Simulation summary

According to DFT (PBEsol), Ni₂AuIn (space group No. 123) has a ΔH_f of -0.13 eV per atom.
According to HSE06 hybrid DFT, Rb₂Cu₂HfS₄ (space group No. 21) has a softest optical mode frequency at q = 0 (negative if unstable) of 41.77 cm-1.
According to rMS-RPBEl, Au₅Sn (space group No. 2) has a near-Fermi-level density of states (DOS, window half-width ≈ 0.4 eV) of 0.321 states/eV per atom.
At the PET-OMat-S (machine-learned potential) level, NaMoCl₆ (space group No. 148) (remark: without LO-TO splitting) shows a highest-frequency Γ mode without LO–TO splitting of 345 cm-1.